Computed values

[r2SCAN] F at the Σ3 (112)[1-10] symmetric tilt grain boundary in fcc Cu, substituting for Cu, 1.6 solute atoms per nm²: nearest-neighbor F-Cu distance (shortest) = 2.15 angstrom, Bader charge of the F solute = -0.77 e, change in grain boundary normal expansion with respect to the clean boundary = 0.07 angstrom
[harmonic transition-state theory on rev-vdW-DF2] dissociation of adsorbed CHCCHCHO into adsorbed CHCHCCH and O on Pt(111) (remark: this method missed its lab check on barriers): 200 °C forward rate constant, log10(k/s⁻¹) = -4.0, 300 °C forward rate constant, log10(k/s⁻¹) = -1.0, 400 °C forward rate constant, log10(k/s⁻¹) = 1.0, log10 of the reverse rate coefficient in s⁻¹ per surface site at 300 °C, for unit coverages of the reacting species = 3.4
[HSE06 on r2SCAN geometries] reduced-density amorphous InGaZnO4 (ρ = 5.53 g cm⁻³), Zn atom (bonded to 4 O; 3.95 Å from the defect) at interstitial H (charge +1; as a hydroxyl; nearest metals Ga at 2.3 Å, Zn at 2.3 Å, Zn at 2.7 Å, Ga at 2.8 Å and In at 3.0 Å) (remark: such values missed their lab check; a learned potential made the glass): electric quadrupole interaction constant C_Q(⁶⁷Zn) = -20.9 MHz
[rev-vdW-DF2] CH3 adsorbed on Mo(110) precovered with 4.5 N(CH3)2 per nm², 1.12 nm² cell (remark: the layer rearranges into a higher form than its reference, and a lower one may exist): shortest C–Mo bond length between adsorbate and surface = 2.24 angstrom, longest C-H bond length in the adsorbate = 1.12 angstrom
[HSE06] CN4Si2 (Aea2), La incorporated on the C sublattice (LaC) (remark: a further charge may be stable; not checked against measurements): maximum stable charge state = 3 e
[r2SCAN] a-InGaZnO (In:Ga:Zn = 2:1:2), O atom (bonded to 2 In, 1 Ga and 1 Zn; 2.88 Å from the defect) at an O vacancy holding one H (charge -1; as H on metal; the missing O was bonded to 2 In and 2 Zn; nearest metals In at 2.0 Å, Zn at 2.0 Å, In at 2.1 Å, Zn at 2.3 Å and Ga at 3.4 Å) (remark: not checked against measurements; a learned potential made the glass; it may ionize in a larger cell; metals trap two of the electrons, and in HSE06 such forms are almost never as stable as charge +1; without the cell's charged background, about 0.2 eV higher per unit of positive charge; with the core hole its sign may differ): O 1s BE shift (initial state only) vs. mean O BE of the defect-free film = -0.06 eV, O 1s binding energy shift without final-state effects, relative to the same atom in the absence of the defect = -0.12 eV
[PBEsol] hydroxylated monoclinic HfO2(-111) slab carrying 2.3 bridging and 2.3 terminal OH groups per square nanometer, band of the O-H stretch of OH bonded to two Hf (one mode per cell) at the reacting site after the step O-MoF5* + H2O → O-MoF4(OH)* + HF (earlier: MoF6 binds at O-H and loses F as HF), 1.3 nm² cell (remark: other bonds also changed, which the equation doesn't show; the product may have lower forms): mean internuclear distance r of the bonds taking part in the stretch = 0.969 angstrom
[r2SCAN+rVV10 on rescaled r2SCAN geometries] CW2 (P-31m), O bound to the W vacancy (remark: not checked against measurements): log₁₀(N_vac/N_host) for a trapped O fraction of 0.5 at T = 100 °C = -19.0, log₁₀(N_vac/N_host) for a trapped O fraction of 0.5 at T = 400 °C = -10.6, log₁₀(N_vac/N_host) for a trapped O fraction of 0.5 at T = 800 °C = -6.7
[PBEsol] amorphous SiO2 surface model (OH coverage = 4.1 nm⁻²), band of the C-C stretch of CH bonded to two C and Ru (mixed with the bend of CH bonded to two C and Ru; 3 modes per cell) at the reacting site before the step O-H* + O-Ru(EtCp)* → (O)2Ru* + EtCpH (earlier: Ru(EtCp)(dmpd) binds at O-H and loses dmpd as Hdmpd; dmpd = 2,4-dimethylpentadienyl), 1.5 nm² cell (remark: not checked against measurements; one small patch, and a learned potential made the glass): integrated IR absorption intensity per cell, polarised along the surface normal = 1.8 km/mol
[RPBE ΔSCF on r2SCAN+rVV10 geometries] bare θ-TaN(0001), ending in Ta, Si atom (in C4H12NSi; bonded to N and 2 C, and to 2 Ta of the surface) of reacted SiMe3(NMe2) (split into C4H12NSi (on Ta), CH2 (on Ta) and H (on Ta)), coverage 1.12 per nm² (remark: its lab check passed, but had no case like this; the surface is metastable, as it has a lower form; other products may be lower): E_B(Si 2p3/2) (E_F = 0, calibrated to one experimental line) = 100.15 eV
[r2SCAN+rVV10] Zn-Zr co-doped wurtzite AlN with 8.33% Zn and 8.33% Zr on the cation sites, (0001) film at -1% biaxial strain, one quasi-random Al40Zn4Zr4N48 cell, uniform polarization reversal through the layered hexagonal structure (remark: this method missed its lab check; real films switch at far lower fields): intrinsic switching field from the maximum slope of the energy path, forward = 35.2 MV/cm, intrinsic E_c from the steepest slope of the path (backward) = 35.5 MV/cm
[r2SCAN+rVV10] wurtzite AlN with Sr on 12.5% of the cation sites and Hf on 12.5% of the cation sites, stress-free, one quasi-random Al36Sr6Hf6N48 cell: mean Al charge state from Bader partitioning, positive for electron loss = 2.48 e, mean Hf charge state from Bader partitioning, positive for electron loss = 2.31 e, mean Sr charge state from Bader partitioning, positive for electron loss = 1.41 e, mean N charge state from Bader partitioning, positive for electron loss = -2.33 e
[ωB97M-V/C-PCM//B3LYP-D4] aqueous cleavage of the Si-F bond of Si(SiH3)3-F (a cluster model of silicon after a halogen's etch) by HO2⁻ (keeping its O-O bond), 3 further explicit waters, etchant at 1 mol/L, associative path (remark: this method missed its lab check; another of the molecules may react from a side branch more easily): effective activation Gibbs energy at 25 °C (maximum rise above the lowest preceding minimum, reactants included) = 39.3 kJ mol⁻¹, common logarithm of the transition-state theory (TST) rate per bond per second in 1 molar etchant at 25 °C = 5.9
[PBEsol (partly with r2SCAN force constants) + T-matrix and Boltzmann transport] cubic AsB (F-43m), interstitial Cl (Cl(i)), charge +1, no free-carrier scattering, 1e20 defects/cm³ (remark: the same calculation in r2SCAN missed its lab check on dopants that give free carriers; from a small supercell, whose images affect the defect strongly; rough, as an atom is too loosely held to be harmonic): k_L (T = 200 K) = 194 W/(m K), k_L (T = 400 K) = 123 W/(m K), k_L (T = 600 K) = 97.8 W/(m K)
[DD-PBE0] F_O in amorphous In-Zn oxide (In:Zn = 1:5), mean over sites, Fermi level at the conduction band minimum, against ½F2 and ½O2 (remark: a learned potential made the glass; not checked against measurements): charged-state formation energy (q = +1) = -0.97 eV
[r2SCAN ΔSCF] SeZn, Al–Li complex (AlZn–LiZn), charge 0, atom: Al with 4 Se at 2.37 to 2.42 Å, part of the defect (remark: such values missed their lab check, which had only other elements): Al 2p XPS chemical shift vs. Al on the Zn site (q = +1) = -0.38 eV, Al 2p initial-state CLS vs. Al_Zn (q = +1) = -0.40 eV, final-state contribution to the Al 2p core-level shift relative to Al on the Zn site in charge state +1 = 0.02 eV
[LAK with a full core hole on r2SCAN geometries] a-InGaZnO (In:Ga:Zn = 2:3:1), O atom (neighbours Ga at 1.81 Å (which has 4 O), In at 2.11 Å (5 O), In at 2.18 Å (5 O)), defect-free, quenched sample 7, 1 eV broadening, energy scale calibrated to ZnO's measured peak (remark: not checked against measurements; a learned potential made the glass): cross section at the 1st of 3 maxima in the O K-edge NEXAFS spectrum = 0.98 Mb, absolute height of the 2nd of 3 peaks in the oxygen K-edge absorption spectrum = 0.75 Mb, σ_peak (O K-edge XAS, peak 3 of 3) = 0.36 Mb
[LAK on r2SCAN geometries] a-InGaZnO (In:Ga:Zn = 2:1:1), In atom (bonded to 6 O; 3.95 Å from the defect) at an O vacancy holding two H (charge 0; as two H on metals; the missing O was bonded to 1 In, 2 Ga and 1 Zn; nearest metals Ga at 1.7 Å, Zn at 1.8 Å, In at 2.2 Å, Ga at 3.1 Å and In at 3.7 Å) (remark: such values missed their lab check, which had only other elements; a learned potential made the glass): ¹¹⁵In NMR quadrupolar coupling parameter C_Q = 127 MHz
[LAK on r2SCAN+rVV10 geometries] 2H-MoTe2 (P63/mmc) with a substitutional Ge_Te density of 5.4×10²⁰ cm⁻³ (2.08% of the Te sublattice), bulk layered crystal, periodic array of neutral dopants, at the undoped r2SCAN+rVV10 lattice, no spin-orbit coupling (remark: not checked against measurements): band velocity relative to the undoped band's, corrected for the dopant array's band folding, valence band, at the level one hole per dopant would reach = 0.66, spectral weight retained by the unfolded valence band at the level one hole per dopant would reach = 65 %, Ge character of the VB at the one-hole-per-dopant Fermi level = 0.7 %, valence-band character on the replaced host atom in the undoped crystal at the one-hole-per-dopant Fermi level = 0.6 %
[DD-PBE0 on r2SCAN geometries] an extra La atom in amorphous MgSiO3, mean over cells' lowest sites (remark: not checked against measurements; a learned potential made the glass; charge or spin leaves the guest in some cells; an electronic state is unsure): (+/0) thermodynamic transition level above the valence band edge = 7.07 eV
[r2SCAN+rVV10] O-deficient, Lu-doped monoclinic Hf0.5Zr0.5O2 (P21/c), 6.25% of cation sites holding Lu and 1.56% of O sites empty for charge neutrality, clamped to the polar phase's (111) plane at 0% biaxial strain, in its own lowest orientation, one quasi-random Hf15Zr15Lu2O63 cell (remark: not checked against measurements; the monoclinic phase is strongly distorted): relative energy with respect to the ferroelectric Pca2_1 film = 42.0 meV per formula unit
[HSE06] As-on-Ga substitution close to the Al2O3/In0.5Ga0.5As(110) heterointerface, 5.0 Å into the In0.5Ga0.5As from interface 2, the lower (110) face of In0.5Ga0.5As against Al2O3, at a site bonded to 4 As (remark: one site in one model; this method missed its lab check): vertical trap level above E_V of In0.5Ga0.5As, charge state +2 → +1 = 0.31 eV, Franck-Condon relaxation energy in charge state +1 after the vertical transition from +2 = 0.20 eV, vertical trap level above E_V of In0.5Ga0.5As, charge state +1 → +2 = -0.09 eV, Franck-Condon relaxation energy in charge state +2 after the vertical transition from +1 = 0.19 eV, mass-weighted atomic displacement on charge capture or emission, ΔQ (+2/+1) = 2.6 amu^½ Å
[LAK on r2SCAN geometries] amorphous Ga-Zn oxide (Ga:Zn = 1:1), Zn atom (bonded to 4 O at 1.93 to 2.03 Å) (the higher in coupling of 2 such), defect-free, quenched sample 4 (remark: such values missed their lab check; a learned potential made the glass): electric quadrupole interaction constant C_Q(⁶⁷Zn) = 16.6 MHz
[r2SCAN+rVV10] clean (111) surface of aluminum, Hf atom (bonded to 4 N, and to 2 Al of the surface) of intact adsorbed Hf(NEtMe)4, coverage 0.69 per nm²: d_min(Hf–N) = 2.02 angstrom, largest bond length d(Hf–N) = 2.37 angstrom, shortest Hf(adsorbate)–Al(surface) bond length = 3.23 angstrom, longest Hf–Al bond length to the surface = 3.25 angstrom, z coordinate relative to the highest non-hydrogen atom of the slab without adsorbate = 3.0 angstrom